{"compound": "Au2InTe3", "space_group": "Cc", "method": "r2SCAN+rVV10", "ρλ figure of merit along the worst transport axis [×10⁻¹⁶ Ω m²]": 42.0}
{"compound": "Sc6RhAu5", "space_group": "Cmmm", "method": "r²SCAN", "ρλ figure of merit along the worst transport axis [×10⁻¹⁶ Ω m²]": 15.3}
{"compound": "tetragonal NbPd₉Ga₂", "space_group": "P4/mmm", "method": "r²SCAN", "ρλ figure of merit along the worst transport axis [×10⁻¹⁶ Ω m²]": 30.1}
{"compound": "tetragonal Sc₂HfIr₅B₂", "space_group": "P4/mbm", "method": "r²SCAN", "ρλ figure of merit along the worst transport axis [×10⁻¹⁶ Ω m²]": 272}
{"compound": "Ba8Pd3Pt2", "space_group": "C2/m", "method": "r²SCAN", "ρλ figure of merit along the worst transport axis [×10⁻¹⁶ Ω m²]": 61.3}
{"compound": "trigonal Ba₂Au₆Ge", "space_group": "P-3m1", "method": "r²SCAN", "ρλ figure of merit along the worst transport axis [×10⁻¹⁶ Ω m²]": 24.6}
{"compound": "tetragonal ZrTa₂Pd₉", "space_group": "I4/mmm", "method": "r²SCAN", "ρλ figure of merit along the worst transport axis [×10⁻¹⁶ Ω m²]": 36.8}
{"compound": "La8P3Te4S", "space_group": "R-3m", "method": "r2SCAN+rVV10", "ρλ figure of merit along the worst transport axis [×10⁻¹⁶ Ω m²]": 46.9}